First-principles data

At the r²SCAN-D4//ωB97X-D3(BJ) level, gas-phase protolytic ligand exchange between ZrCl$_4$ and HN(CH$_3$)$_2$ forming Zr(N(CH$_3$)$_2$)Cl$_3$ and HCl (remark: the same calculation in ωB97M-V missed its lab check on transition metals' reaction enthalpies) shows a reaction enthalpy ΔH$_r$ (298 K) of 59.8 kJ mol⁻¹.
According to r²SCAN+rVV10//rev-vdW-DF2, the reaction CH3C(CH2)OH* → CH3C(CH)OH* + H* on Pt(111) (remark: the same calculation in rev-vdW-DF2 missed its lab check) has a reaction barrier measured from the adsorbed reactant of 0.60 eV and a transition-state energy referenced to the vapor-phase reactant of -1.22 eV.
At the DFT (PBEsol) level, the band of the antisymmetric Mo-O stretch of O bonded to Hf and Mo (one mode per cell) at the reacting site after the step O-H* + MoO2Cl2 → O-MoO2Cl* + HCl on amorphous HfO2 with 6.7 OH per nm² (1.2 nm² cell) (remark: such values missed their lab check in r2SCAN+rVV10; one small patch, and a learned potential made the glass; the product may have lower forms) shows a harmonic frequency ω of 779 cm-1.
According to HSE06 hybrid DFT, interstitial Ag near the interface of amorphous HfO2 on amorphous InGaZn4O7 (3.7 Å into the amorphous InGaZn4O7 from interface 2, bonded to 4 O at charge +5, bonded to 3 O + 3 Zn at charge +1) (remark: one site in one model; includes a wider rearrangement of the stack; involves a charge at which the stack's own anions bond to each other; the defect moves or rebonds away from this site; its depth differs with its charge; includes rebonding) has a 1D configuration coordinate offset ΔQ, charge states +3/+1 of 40.4 amu^½ Å.